Formula  Symmetry  Case  Functional  Result
Cu2GdSi2(100) surface  I4/mmm  7.9 Å thick layer  DFT (r2SCAN)  E_vac − EF 4.34 eV
Hf3Si2  P4/mbm  Mg_Hf (4-fold site), 1/24 substitution  DFT (r2SCAN)  density of states within about 0.4 eV of the Fermi energy 0.587 states/eV per atom